Simulation summary

- I4/mcm Mo₂B(001)/Fm3̄m TbN(100) interface: r2SCAN+rVV10 smallest cross-interface atomic separation 2.11 Å, interfacial dipole shift 2.13 eV
- Co₃HSi₆ (P3̄m1, no. 164): DFT (r2SCAN) (remark: the crystal is unstable) energy released on reaction with solid Cu 0.10 eV per Cu atom
- I4₁/amd HfSiO₄(100)/I4₁/amd ZrSiO₄(100) interface: r2SCAN+rVV10 with HSE06 band edges valence-band edge of the film above that of the substrate -0.0943 eV, conduction-band edge of the film above that of the substrate 0.706 eV
- P4₂/nmc HfO₂(001)/Fm3̄m BaS(100) interface: r2SCAN+rVV10 with HSE06 band edges valence-band edge of the film above that of the substrate -2.35 eV, conduction-band edge of the film above that of the substrate 0.889 eV
- Fm3̄m NaF(100)/P4₂/m PdS(101) interface, fit 2: r2SCAN+rVV10 with HSE06 band edges valence-band edge of the film above that of the substrate -3.01 eV, conduction-band edge of the film above that of the substrate 4.95 eV
- Sr electrode on ZrO₂: DFT (r2SCAN) (remark: a learned potential made the glass) electrode work function (WF) after interface cleavage 2.58 eV
- Pt(001) on a BaO(001) (rock salt type) substrate: r2SCAN+rVV10 metal–substrate distance 2.54 Å
- InSbTe₂Zr₂ (P4̄m2, no. 115): DFT (r2SCAN) density 7.60 g/cm^3, signed distance to the hull of all other phases (positive above) 11 meV per atom, cohesive energy (E_coh) 4.28 eV/atom, N(EF) 0.16 per eV per atom